Computed values

SnSi4Ge5 (space group Cm) (+4.5% uniaxial strain along [001]) was studied in SevenNet-l3i5 (machine-learned potential), where its energy difference ΔE with respect to the unstrained lattice equals 13.20 meV atom⁻¹ and its uniaxial tensile stress (negative in compression) equals 4.058 GPa.
stannite-type Cu$_2$ZnGeTe$_4$ was studied in r2SCAN meta-GGA, where its G$_{VRH}$ equals 26.05 GPa, its Young's modulus (Voigt–Reuss–Hill average) equals 67.32 GPa, its c$_{11}$ equals 76.51 GPa, its c$_{12}$ equals 42.07 GPa, its c$_{13}$ equals 43.14 GPa and its c$_{33}$ equals 76.05 GPa.
InGa$_3$P$_4$ (space group No. 115) (in the InGa$_3$As$_4$ lattice) was studied in PET-OMat-S+D3(BJ) (machine-learned potential), where its G$_{VRH}$ equals 38.90 GPa, its Young's modulus (Voigt–Reuss–Hill average) equals 88.48 GPa, its c$_{11}$ equals 96.57 GPa, its c$_{12}$ equals 3.10 GPa, its c$_{13}$ equals 21.52 GPa and its c$_{33}$ equals 80.65 GPa.
Within rev-vdW-DF2, MnPS$_3$ (space group No. 12) ((001) biaxial strain, ε = -3%) is found to have a longest S–neighbour distance in the first coordination sphere of 2.030 angstrom and a strain perpendicular to the (001) plane of 1.290 %.